Simulation summary

(100)-oriented cubic W3ReGa2C surface (space group Fd-3m)
functional: GGA-PBEsol
specific surface energy: 2.23 J/m²

(104)-oriented tetragonal Cu3Ga2Al2 surface (space group P4/mmm)
functional: r2SCAN meta-GGA
specific surface energy: 0.92 J/m²